DFT results

Q: What does DFT (r2SCAN) give for RhO2 (P42/mnm)?
A: The net moment is 0.24 μB/atom.

Task: estimate the DFT (r2SCAN) result for LaO(O2) (Cmcm, #63).
Answer: net moment 0.00 μB/atom

Task: estimate the DFT (r2SCAN) result for Ti3W (Fm-3m).
Answer: net moment 0.54 μB/atom

Q: What does r2SCAN+U give for nickel molybdate (Cmcm, #63)?
A: The net moment is 0.00 μB/atom.

Task: estimate the r2SCAN+U result for SrLaFeO4 (I4mm).
Answer: net moment 0.00 μB/atom

Task: estimate the DFT (r2SCAN) result for lithium ozonide (Imm2, #44).
Answer: net moment 0.00 μB/atom

Task: estimate the r2SCAN+U result for strontium cobalt tungstate (P2_1/c, #14).
Answer: net moment 0.00 μB/atom

Q: What does r2SCAN+U give for CeB2O4Cl (P-1, #2)?
A: The net moment is 0.12 μB/atom.